Within r2SCAN+rVV10, Si replacing Ge (Si_Ge) in Hf2Ge (I4/mcm, tetragonal) (1 in 8) is found to have a D(E) averaged from about 0.4 eV below to about 0.4 eV above EF of 0.385 states/eV per atom.